Calculated properties

With HSE06-D3(BJ) on r²SCAN+rVV10 geometries, we obtain for one Ar atom on free-standing monolayer 1H-WSe2 with one Se vacancy in the upper face (in its well within the opening) (remark: new bonds form within the sheet; an electronic state is unsure) a calculated band gap at Γ for a periodic sheet of 80 atoms of 1.06 eV.
Calculations on one chlorine atom on suspended monolayer 1H-WS2 with a single top-side sulfur vacancy (at the transition state for passing through) with r²SCAN+rVV10 (remark: bonds of the sheet break open) yield a calculated band gap at Γ for a periodic sheet of 80 atoms of 0.31 eV.